First-principles data

crystal	space group	system	method	remark	result
rhombohedral Ta3Nb3GaPt	R-3, #148	(2,2) superlattice	r2SCAN	-	atomic volume 17.2 Å³ per atom
CrSCl	-	free-standing 2D crystal, 2L, θ = 180°, Cl atop Cl	r2SCAN+rVV10	doubtful	conduction band minimum below the vacuum level 5.63 eV
Ba2AlGaSn2H2	P3m1	2 + 2 superlattice	HSE06	-	enthalpy of formation -0.58 eV/atom
tetragonal B2AsP	P-4m2, #115	(1,1) superlattice	mBJ	-	onset of the high-absorption region (α ≥ 10/μm) 4.087 eV; 589 nm reflectivity 25.27 %; refractive index n (λ = 589 nm) 3.021; k at 589 nm 0.004; refractive index n (λ = 193 nm) 3.919; k at 193 nm 3.697
trigonal Sc2CuAl3	P3m1, #156	-	revTPSS	-	density of electronic states g(E) within roughly 0.4 eV on either side of the Fermi level 0.580 states/eV per atom
tetragonal FeNiZn4Ag2	P4/mmm, #123	-	PET-OMat-S (machine-learned potential)	-	enthalpy of formation 0.00 eV/atom
trigonal YBiIn2O6	P-3m1, #164	(1,1) superlattice	MACE-MPA-0 (machine-learned potential)	-	θ_D^el 370.9 K
Ti4WRu3	P4/mmm	-	LDA	-	density of electronic states g(E) within roughly 0.4 eV on either side of the Fermi level 0.556 states/eV per atom